Simulation summary

When a neutral Ga interstitial (Ga<sub>i</sub>) in GaAl<sub>5</sub>As<sub>4</sub>Sb<sub>2</sub> (P2, no. 3) (24-atom supercell, elemental reference states) is calculated with hybrid DFT (HSE06) (remark: doubtful: it includes the strain energy of another functional's geometry), the formation energy is 2.71 eV. We ran hybrid DFT (HSE06) on a neutral Na antisite on the In site (NaIn) (site 1 of 2) in NaIn<sub>2</sub>BiI<sub>6</sub> (R3, no. 146) (30-atom host supercell) and found that its theoretical widest gap near the Fermi level is 2.579 eV and its theoretical gap between filled and empty levels is 2.579 eV. When Au at the Ag position (AuAg) in LaPd<sub>4</sub>Ag<sub>2</sub> (I4/mmm, no. 139) (substitution level 1/8) is calculated with DFT (r2SCAN), the lattice constant a is 6.843 Å, the lattice constant c is 5.453 Å, the mean distance from the doped site to its 10 nearest neighbours is 2.802 Å and the change in volume per atom is 0.022 %. We ran hybrid DFT (HSE06) on the (0 1 0) facet of Ca<sub>2</sub>CuGe<sub>2</sub> (C2/m, no. 12) (d<sub>slab</sub> = 8.6 Å) and found that its density of states within about 0.2 eV of the Fermi level is 0.268 states/eV per atom. When Te at the Ni position (TeNi) (site 2 of 2) in trilayer nickelate La<sub>4</sub>Ni<sub>3</sub>O<sub>8</sub> (substitution level 1/6) is calculated with DFT-PBEsol (remark: doubtful), the density of states within about 0.4 eV of the Fermi level is 0.222 states/eV per atom, the spin polarisation near the Fermi level is -16.68 %, the net spin moment of the cell is 0.669 μB and the largest spin moment on one atom is 0.683 μB. When Pd<sub>7</sub>AuNi<sub>4</sub>Zn<sub>4</sub> (Fd-3m, no. 227) (dopants far apart) is calculated with DFT-PBEsol, the density of states within about 0.4 eV of the Fermi level is 1.200 states/eV per atom, the spin polarisation near the Fermi level is -29.04 %, the net spin moment of the cell is 2.589 μB and the largest spin moment on one atom is 0.307 μB. When Sn substituting for Ge in orthorhombic ZnGeN2 (Pna21) (1 in 8) is calculated with B3PW91, the theoretical widest gap near the Fermi level is 3.264 eV and the theoretical gap between filled and empty levels is 3.264 eV. Experiment gives undoped ZnGeN2 (Pna21) a band gap of 3.3 eV (approximate value). We ran hybrid DFT (HSE06) on a nanosheet of Ge<sub>2</sub>SnF<sub>8</sub> (C2/m, no. 12) (thickness 1 layer) and found that its theoretical band gap is 4.90 eV. We ran SOGGA11 on Ba at the La position (BaLa) (12-fold site) in La<sub>3</sub>PdCu<sub>3</sub> (C2, no. 5) (substitution level 1/15) and found that its density of states within about 0.4 eV of the Fermi level is 0.846 states/eV per atom. When a (11-20)-oriented film of Sr<sub>2</sub>AsI (~9 Å thick, indexed on the ordered crystal's axes, outermost As replaced by Sb) is calculated with hybrid DFT (HSE06), the electron affinity is 2.42 eV. We ran r2SCAN+SOC on the (010) surface of HfTi2N2 (Immm) (4.1 Å film) and found that its density of states within about 0.2 eV of the Fermi level is 0.735 states/eV per atom. We ran SevenNet-l3i5 (machine-learned potential) on K substituting for Cs in CsLiCdTe2 (I-4m2) (1 in 9) and found that its substitution energy is 0.20 eV. We ran hybrid DFT (HSE06) on the (0 0 1) facet of NaHF<sub>2</sub> (Pnnm, no. 58) (d<sub>slab</sub> = 10.3 Å) and found that its theoretical smallest direct gap is 8.669 eV. When the (10-10) surface of Mg3RuPd2Sn3 (P-62m) (13.1 Å film) is calculated with r2SCAN+SOC, the density of states within about 0.2 eV of the Fermi level is 0.528 states/eV per atom. When a neutral Pb monovacancy (VPb) in Pb<sub>2</sub>CdS<sub>3</sub> (P-3m1, no. 164) (24-atom supercell, elemental reference states) is calculated with SCAN (remark: doubtful: it includes the strain energy of another functional's geometry), the formation energy is 2.57 eV. We ran DFT (r2SCAN) on a neutral Al monovacancy (VAl) (next to 8 Al and 1 Fe) in LaFeAl<sub>11</sub> (P-1, no. 2) (26-atom host supercell) and found that its density of states within about 0.4 eV of the Fermi level is 0.434 states/eV per atom. We ran hybrid DFT (HSE06) on a (110)-oriented film of Ir<sub>2</sub>Co (~9 Å thick ({100} of the parent cubic lattice), outermost Co replaced by Rh) and found that its theoretical band gap is 0.00 eV. We ran hybrid DFT (HSE06) on the (0 1 0) facet of HfPt<sub>3</sub>Pd<sub>4</sub> (Immm, no. 71) (d<sub>slab</sub> = 6.0 Å) (remark: doubtful: it includes the strain energy of another functional's geometry) and found that its surface energy is 1.94 J/m2. When a neutral Rh antisite on the Ti site (RhTi) in Ti<sub>3</sub>Rh<sub>2</sub>In<sub>3</sub> (P-62m, no. 189) (24-atom host supercell) is calculated with DFT-PBEsol, the density of states within about 0.4 eV of the Fermi level is 0.718 states/eV per atom. We ran BEEF-vdW on Cs at the Rb position (CsRb) in cubic perovskite RbUO<sub>3</sub> (substitution level 1/7) (remark: doubtful) and found that its theoretical widest gap near the Fermi level is 1.710 eV and its theoretical gap between filled and empty levels is 0.776 eV. We ran SCAN+rVV10 on the (1 0 0) facet of Y<sub>2</sub>ScAu (Imm2, no. 44) (d<sub>slab</sub> = 5.4 Å) (remark: doubtful: it includes the strain energy of another functional's geometry) and found that its surface energy is 1.46 J/m2. We ran DFT-PBEsol on Li at the Pd position (LiPd) (next to 4 Mo and 8 Pd) in MgMoPd<sub>6</sub> (P4/mmm, no. 123) (substitution level 1/24) and found that its substitution energy is 0.28 eV. We ran r2SCAN+D3(BJ) on a neutral V vacancy in Hf2VS4Se2 (P-3m1) (36-atom cell) and found that its density of states within about 0.4 eV of the Fermi level is 0.254 states/eV per atom, its spin polarisation near the Fermi level is -46.03 %, its net spin moment of the cell is 0.251 μB and its largest spin moment on one atom is 0.961 μB. When a neutral Ag monovacancy (VAg) in a sheet of AgCoCl<sub>3</sub> (20-atom host supercell) is calculated with vdW-DF2 (remark: not the ground state), the net spin moment of the cell is 13 μB and the largest spin moment on one atom is 2.485 μB.